Calculated properties

Ga2ZnZr (#131); r²SCAN; volume: 16.5 Å³ per atom